{"compound": "amorphous InGaZnO4", "system": "Ga atom (bonded to 4 O; 3.08 Å from the defect) at an O vacancy holding one H (charge -1; as H on metal; the missing O was bonded to 2 Ga and 1 Zn; nearest metals Ga at 1.9 Å, Zn at 2.1 Å, Ga at 2.7 Å, Ga at 3.1 Å and Zn at 3.4 Å)", "method": "r2SCAN meta-GGA", "remark": "not checked against measurements; a learned potential made the glass; it may ionize in a larger cell; metals trap two of the electrons, and in HSE06 such forms are almost never as stable as charge +1; without the cell's charged background, about 0.2 eV higher per unit of positive charge; with the core hole its sign may differ", "initial-state contribution to the Ga 1s binding energy shift from the average over Ga atoms in the defect-free film [eV]": 0.03, "initial-state chemical shift of the Ga 1s XPS binding energy from the same atom's defect-free value [eV]": 0.05}